Simulation summary

formula & symmetry & system & method & result \\
\hline
Ti3Nb2N5 & R-3m & - & r2SCAN+rVV10 & density of states within about 0.2 eV of the Fermi level 0.390 states/eV per atom \\
lead aluminum sulfide (PbAl₂S₄) & Cccm, No. 66 & ε_biax = +2% in the (001) plane & PBEsol & electron effective mass 0.54 m_e \\